C₂₀H₁₀ClFN₂O in P1̄ by r2SCAN+rVV10 → average net Bader charge per C atom 0.19 e, average net Bader charge per H atom 0.09 e, average net Bader charge per O atom -1.21 e, average net Bader charge per N atom -1.27 e, average net Bader charge per Cl atom -0.25 e, average net Bader charge per F atom -0.69 e
ErTi₂Ga₄ in I4/mmm by r²SCAN → average net Bader charge per Er atom 1.49 e, average net Bader charge per Ti atom 1.04 e, average net Bader charge per Ga atom -0.89 e
Sc₄FeTe in C2/c by r²SCAN → average net Bader charge per Sc atom 1.10 e, average net Bader charge per Fe atom -2.60 e, average net Bader charge per Te atom -1.80 e
Th4Si2AsSe in I4/mmm by r2SCAN+rVV10 → average net Bader charge per Th atom 1.75 e, average net Bader charge per Si atom -1.85 e, average net Bader charge per As atom -1.82 e, average net Bader charge per Se atom -1.49 e